Calculated properties

low-density a-InGaZnO₄ model with ρ = 4.75 g·cm⁻³, Zn atom (bonded to 4 O; to 5 O without the defect; 2.59 Å from the defect) at an O vacancy holding one H (charge -1; as H on metal; the missing O was bonded to 2 In, 1 Ga and 1 Zn; nearest metals Ga at 1.7 Å, Zn at 2.6 Å, In at 2.6 Å, In at 3.0 Å and Zn at 3.4 Å); HSE06 on r2SCAN geometries (remark: such values missed their lab check; a learned potential made the glass; it may ionize in a larger cell; metals trap two of the electrons, and in HSE06 such forms are almost never as stable as charge +1; includes a lasting rearrangement of the glass; the sign means little, as η is near 1); ⁶⁷Zn quadrupolar coupling constant C_Q: -42.4 MHz